DFT results

1. F-terminated m-HfO2(-111) (18.3 F nm⁻²), reaction Hf(C2H5)3* + F* + C2H6(g) → Hf(C2H5)4* + HF(g) at a top Hf atom (originally bonded to 6 F; already out on the surface, 6.3 Å from its lattice site), for a reconstructed variant of the surface, lateral cell area 1.31 nm²: rev-vdW-DF2//r2SCAN+rVV10 (remark: not checked against measurements; includes a rearrangement of the surface; the surface has many rebuilt forms, and lower ones may exist; the surface is metastable, as it has a lower form) reaction energy of the ligand's uptake 3.06 eV
2. GaF3(01-12) with one added GaF3 unit, reaction Ga(C2H5)2* + F* + Zn(C2H5)2(g) → Ga(C2H5)3* + ZnF(C2H5)(g) at the added Ga atom (originally bonded to 6 F), 2.01 nm² cell: HSE06-D3(BJ)//r2SCAN+rVV10 (remark: not checked against measurements; a state may be metastable) reaction energy of the ligand's uptake 0.53 eV
3. non-crystalline ZrF4, reaction ZrBr* + F* + SiBr4(g) → ZrBr2* + SiFBr3(g) at a top Zr atom (originally bonded to 6 F), cell area 1.39 nm²: ωB97M-V//r2SCAN+rVV10 (remark: not checked against measurements; one site of one small amorphous model) reaction energy of the ligand's uptake 0.14 eV
4. fivefold site on the (01-12) surface of CrF3, reaction Cr(CH3)* + F* + CH4(g) → Cr(CH3)2* + HF(g) at a top Cr atom (originally bonded to 5 F), cell area 1.27 nm²: rev-vdW-DF2//r2SCAN+rVV10 (remark: not checked against measurements; a state may be metastable; its electronic state is in doubt) reaction energy of the ligand's uptake 2.26 eV
5. hexacoordinate site on the (100) face of ScF3, reaction Sc(Me2amd)* + F* + H(Me2amd)(g) → Sc(Me2amd)2* + HF(g) (Me2amd = N,N'-dimethylacetamidinate) at a top Sc atom (originally bonded to 6 F), cell area 1.62 nm²: r2SCAN+rVV10 (remark: not checked against measurements; a state may be metastable) reaction energy of the ligand's uptake 0.79 eV
6. PbF2 (β polymorph), (111) surface, reaction Pb* + PMe3(g) → Pb(PMe3)* at a top Pb atom (originally bonded to 7 F), cell area 1.35 nm²: rev-vdW-DF2//r2SCAN+rVV10 (remark: not checked against measurements) reaction energy of the ligand's uptake -0.64 eV